First-principles data

Si DB backed by three O atoms near the Si(001)/SiO2 interface, 3.1 Å into the amorphous SiO2 from interface 1, total charge 0, reaction: Si• + HF → Si-F + H | HISS (remark: one path at one site in one model; not checked against measurements) | energy of the initial state relative to the neutral dangling bond alone and HF in the gas -0.32 eV | energy of the transition state relative to the neutral dangling bond alone and HF in the gas 0.71 eV | reaction energy from separated reactants to separated products -1.22 eV